{"formula": "Al-site-doped AlN (P63mc, [C]/([C]+[Al]) = 2.78%, N_C = 1.3×10²¹ cm⁻³)", "case": "periodic array of neutral dopants, at the undoped r2SCAN lattice, site symmetry m, no spin-orbit coupling", "xc": "TASK on r2SCAN geometries", "remark": "not checked against measurements", "shift on doping of the lowest level into which the valence band edge splits (minority spin) [eV]": -0.388, "spectral weight of the lowest level into which the valence band edge splits (minority spin) [%]": 13, "shift on doping of the second-lowest level into which the valence band edge splits (minority spin) [eV]": 0.061, "spectral weight of the second-lowest level into which the valence band edge splits (minority spin) [%]": 79}
{"formula": "AlN(10-10) surface, no adsorbates or surface termination groups", "case": "reaction Si2Cl6 → SiCl3* + SiCl3* (dissociative adsorption; SiCl3 = trichlorosilyl), 0.93 nm² cell", "xc": "RPBE//r2SCAN+rVV10", "remark": "not checked against measurements", "reaction energy (from the separated reactants to the product) [eV]": -1.14}
{"formula": "amorphous In-Ga-Zn oxide (In:Ga:Zn = 2:1:3)", "case": "O atom (neighbours Ga at 1.84 Å (which has 4 O), In at 2.01 Å (4 O), In at 2.31 Å (6 O)), defect-free, quenched sample 6", "xc": "HSE06 ΔSCF on r2SCAN geometries", "remark": "not checked against measurements; a learned potential made the glass", "core-level O 1s binding-energy shift (relative to its element's mean in the defect-free film) [eV]": 0.14}
{"formula": "H-terminated Si(111)", "case": "reaction SnH4(g) + H* → SnH3* + H2(g) (exchange with a surface group; the molecule's Sn atom gives one of its own H atoms to the leaving group, and takes the surface's) at a surface Si atom, 1.15 nm² cell", "xc": "r2SCAN+rVV10", "change in the cell's outward dipole (after the step, with any gaseous product gone, from the surface before the step) [e Å]": -0.02}
{"formula": "rhombohedral LaAlO3", "case": "rhodium substitutional on lanthanum", "xc": "hybrid DFT (HSE06)", "remark": "less sure for a partly filled d or f shell; r2SCAN misplaces the host's 4f levels; the host's gap may be too narrow", "transition level above valence band (+2/0) [eV]": 0.79, "transition level below conduction band (+2/0) [eV]": 4.69, "transition level above valence band (0/-1) [eV]": 2.57, "transition level below conduction band (0/-1) [eV]": 2.91, "transition level above valence band (-1/-2) [eV]": 3.24, "transition level below conduction band (-1/-2) [eV]": 2.23}
{"formula": "O_i close to the Ge(001)–HfO2 boundary", "case": "5.9 Å into the amorphous HfO2 from interface 1, the upper (001) face of Ge against HfO2, bonded to 3 Hf + 1 O at charge 0, bonded to 3 Hf at charge -2", "xc": "TASK", "remark": "one site in one model; shallow levels aren't counted; includes a wider rearrangement of the stack; the defect moves or rebonds away from this site; its depth differs with its charge", "stable charge across the gap of Ge [e]": -2}
{"formula": "NiSi", "sg": "Pnma", "case": "randomly placed Ag atoms on Ni sites, 6.2 per 100 lattice sites, or 12% of the Ni sites", "xc": "DFT (PBEsol)", "typical distance from Ag to the nearest Ag [Å]": 3.59, "typical distance from Ag to the nearest Ni [Å]": 2.67, "typical distance from Ag to the nearest Si [Å]": 2.42, "typical distance from Ni to the nearest Ni [Å]": 2.65, "typical distance from Ni to the nearest Si [Å]": 2.27, "typical distance from Si to the nearest Si [Å]": 2.63}
{"formula": "splitting of chemisorbed SiBr2CH3 into adsorbed SiBrCH3 and a bromine adatom on Si-terminated Mo5Si3(110)", "xc": "rev-vdW-DF2", "remark": "not checked against measurements", "reaction energy (each species adsorbed separately) [eV]": -0.93}
{"formula": "the aqueous equilibrium [GeCl(H2O)2]⁺ + Cl⁻ ⇌ [GeCl2(H2O)] + H2O", "xc": "ωB97M-V/SMD//B3LYP-D4 with 12 explicit outer waters plus a DLPNO-CCSD(T) correction found without them", "remark": "the same calculation in ωB97M-V/SMD missed its lab check; the method's mean absolute error on like measurements is 2.3 log units", "log10 of the binding constant at 25 °C": 0.4}
{"formula": "hydroxylated (-111) surface of monoclinic HfO2 with 2.3 terminal OH/nm² and 2.3 bridging OH/nm²", "case": "band of the bend of CH bonded to two C and Hf (the 5th highest in wavenumber of 6 such; 4 modes per cell) at the reacting site after the step O-H* + HfCp2Cl2 → O-Hf(C5H5)2Cl* + HCl, 1.3 nm² cell", "xc": "rev-vdW-DF2", "remark": "such values missed their lab check in r2SCAN+rVV10; the product may have lower forms", "harmonic wavenumber (intensity-weighted mean) [cm-1]": 911}
{"formula": "pristine Al(111)", "case": "gain peak (mostly the antisymmetric deformation of CH3 bonded to N; the higher in wavenumber of 2 such) in the infrared difference spectrum (after less before, reacting groups only, field normal to the surface, 20 cm-1 line width) of the step SiMe3(NMe2) → SiMe3* + NMe2*, 1.1 nm² cell", "xc": "r2SCAN+rVV10", "remark": "not checked against measurements; the product may have lower forms", "infrared intensity gained (per cell, as that of one line of the same height) [km/mol]": 2.4}
{"formula": "corundum (Al2O3)", "case": "nitrogen substitutional on oxygen next to a silicon substitutional on aluminum, charge -1, spin 1/2, about C1 symmetry, nucleus: O with 3 Al at 1.79 to 1.91 Å, 2.37 Å from the atom with the most spin", "xc": "PBEsol on HSE06 geometries", "remark": "this charge is never the stable one", "isotropic ¹⁷O hyperfine coupling a [MHz]": -80.1, "axial ¹⁷O hyperfine coupling b (A∥ = a + 2b) [MHz]": -8.76, "quadrupole coupling eQVzz/h of ¹⁷O [MHz]": 2.43, "net spin on the atom (in its Voronoi cell) [electrons]": 0.071}
{"formula": "O1 Zn1", "case": "silver substitutional on zinc next to a sodium substitutional on zinc, in its lowest form at each charge", "xc": "hybrid DFT (HSE06)", "remark": "the pair may not be bound; not checked against measurements", "transition level above valence band (-1/-2) [eV]": 1.87, "pressure coefficient of the transition level's height above the valence band (-1/-2) [meV/GPa]": 9, "pressure coefficient of the transition level's depth below the conduction band (-1/-2) [meV/GPa]": 7}
{"formula": "one F atom filling a monovacancy 2.3 Å beneath the Ru(10-11) surface", "xc": "RPBE on rescaled rev-vdW-DF2 geometries", "remark": "the same calculation in rev-vdW-DF2 missed its lab check on pure metals", "substitution energy (F taken from gaseous HF minus ½ H2, Ru returned to solid Ru) [eV]": 4.74, "segregation energy (from the like site 4.4 Å deep, negative if this site is favored) [eV]": 0.05}
{"formula": "Cd1 Mg3 Te4", "sg": "P-43m, no. 215", "case": "bismuth substitutional on tellurium, an ordered alloy", "xc": "r2SCAN+rVV10 with HSE06 band edges", "remark": "this method missed its lab check", "lowest stable charge [e]": -1}
{"formula": "hexagonal BN", "case": "oxygen substitutional on nitrogen next to an oxygen substitutional on nitrogen, at the measured lattice, charge 0, atom: O with 2 B at 1.36 to 1.40 Å, part of the defect", "xc": "DFT (r2SCAN)", "Bader charge of O (ground state) [e]": -1.59}